We ran r2SCAN+D3(BJ) on SO2 (Aea2) (at 0.5 GPa) and found that its effective mass of electrons is 2.22 m0.
As measured, Kr (solid, Fm-3m) has an electron mass of 0.5 m_e (from Wannier series of methyl iodide impurity, impurity absorption spectra). We ran HSE06+D3 on Kr (Fm-3m) and found that its effective mass of electrons is 0.52 m0.
When ZnHg3Mg2S6 (P3m1) (under 0.5 GPa pressure) is calculated with mBJ, the effective mass of electrons is 0.24 m0.
When tetragonal CHN (I4mm) is calculated with MGGAC, the effective mass of electrons is 1.06 m0.
We ran r2SCAN on In2Al5P3As4 (R3m) and found that its effective mass of electrons is 0.34 m0.
We ran PBEsol on B2CO (I-42d) and found that its effective mass of electrons is 0.44 m0.
When ZrAg2BaTeS2Se (P1) is calculated with r2SCAN (remark: doubtful), the effective mass of electrons is 1.09 m0.
When Ag2CaS2 (P-3m1) (under 5 GPa pressure) is calculated with HSE06, the effective mass of electrons is 0.22 m0.
We ran HSE06 on Zn4Li10O9 (P42/nmc) and found that its effective mass of electrons is 0.52 m0.
We ran PBEsol on SrCaSTe (R3m) and found that its effective mass of electrons is 0.37 m0.
When C2H3AgClN (P21/m) (under 0.5 GPa pressure) is calculated with rVV10, the effective mass of electrons is 1.64 m0.
We ran r2SCAN on NbTa3O10 (Cm) (under biaxial strain of +0.8% in the (001) plane) (remark: doubtful) and found that its effective mass of electrons is 0.47 m0.
When silver tetracyanoborate (AgBC4N4) (P-43m) (under 6 GPa pressure) is calculated with WC (remark: doubtful), the effective mass of electrons is 3.16 m0.
When Sc2NaSbO6 (R3) is calculated with PBEsol, the effective mass of electrons is 0.64 m0.
We ran r2SCAN+rVV10 on InSbS2 (R3m) (+1.5% biaxial strain in the (0001) plane, other dimensions held) (remark: doubtful) and found that its effective mass of electrons is 1.10 m0.
We ran mBEEF on Pb3HgZnS5 (R3m) and found that its effective mass of electrons is 0.68 m0.